DFT results

Compound & Symmetry & System & Functional & Remark & top zone-centre optical mode [cm-1] \\
\hline
Sb4Se3 & R-3m & at 1 GPa & optPBE-vdW & without LO-TO splitting & 188 \\